SrCa₂MgRh (#123); DFT-r2SCAN; ħω_p: 3.65 eV; vF,rms: 5.17 ×10⁵ m/s; ρ0 × λ: 20.3 ×10⁻¹⁶ Ω m²; smallest principal plasma frequency: 3.20 eV; largest principal plasma frequency: 4.41 eV; product of bulk resistivity and mean free path (ρ0λ) along the optimal axis: 14.1 ×10⁻¹⁶ Ω m²